Simulation summary

Crystal & Symmetry & Case & Functional & Remark & Result \\
\hline
HfZrO4 & Pc & F on O's site next to La on Hf's site, polar orthorhombic phase, Hf and Zr in alternate (001) planes, charge -1, spin 1/2, on the O site with 1 Hf and 2 Zr at a mean 2.11 Å, about C1 symmetry, nucleus: Zr with 6 O at 2.10 to 2.40 Å and 1 F at 2.16 Å, with the most spin & r2SCAN on HSE06 geometries & not checked against measurements & ⁹¹Zr quadrupole coupling constant C_Q 23.1 MHz \\
m-ZrO₂ & - & carbon dopant on an oxygen site neighboring a carbon dopant on an oxygen site, charge +1, spin 1/2, on the O site with 3 Zr at a mean 2.09 Å and the O site with 3 Zr at a mean 2.09 Å, about C1 symmetry, nucleus: Zr with 6 O at 2.04 to 2.29 Å and 1 C at 2.36 Å, 3.27 Å from the atom with the most spin & HSE06 & not checked against measurements & ⁹¹Zr quadrupole coupling constant C_Q -26.6 MHz; asymmetry parameter η 0.59 \\
polar orthorhombic HfO₂ & #29 & zirconium dopant on a hafnium site neighboring a missing oxygen atom, charge +1, spin 1/2, on the O site with 3 Hf at a mean 2.10 Å, about C1 symmetry, nucleus: Zr with 6 O at 2.11 to 2.21 Å, part of the defect and with the most spin & DD-PBE0 on HSE06 geometries & the electron may be partly the host's own & ⁹¹Zr quadrupole coupling constant C_Q -57.1 MHz; integrated spin magnetization in the atom's Voronoi volume 0.279 electrons \\
α-Al₂O₃ & #167 & nitrogen dopant on an oxygen site neighboring a zirconium dopant on an aluminum site, charge -1, spin 1/2, about C1 symmetry, nucleus: Zr with 1 N at 2.06 Å and 5 O at 2.07 to 2.22 Å, part of the defect and with the most spin & HSE06 & not checked against measurements; the sign means little, as η is near 1 & ⁹¹Zr quadrupole coupling constant C_Q -24.2 MHz; asymmetry parameter η 0.97 \\
C-type Y₂O₃ & - & zirconium dopant on an yttrium site, charge 0, spin 1/2, on the Y site with 6 O at a mean 2.28 Å, about C3 symmetry, nucleus: Zr with 6 O at 2.17 to 2.25 Å, part of the defect and with the most spin & PBEsol on HSE06 geometries & not checked against measurements & ⁹¹Zr quadrupole coupling constant C_Q -30.4 MHz \\
zircon-type ZrSiO₄ & - & nitrogen dopant on an oxygen site neighboring a phosphorus dopant on a silicon site, charge -1, spin 1/2, about C1 symmetry, nucleus: Zr with 8 O at 2.20 to 2.32 Å, with the most spin & HSE06 & not checked against measurements; this charge is never the stable one & ⁹¹Zr quadrupole coupling constant C_Q -55.7 MHz; asymmetry parameter η 0.29 \\
wurtzite AlN & - & calcium dopant on an aluminum site neighboring a zirconium dopant on an aluminum site, charge +1, spin 1/2, about C1 symmetry, nucleus: Zr with 4 N at 1.99 to 2.07 Å, part of the defect, 4.73 Å from the atom with the most spin & r2SCAN on HSE06 geometries & - & ⁹¹Zr quadrupole coupling constant C_Q -25.4 MHz; integrated spin magnetization in the atom's Voronoi volume 0.000 electrons \\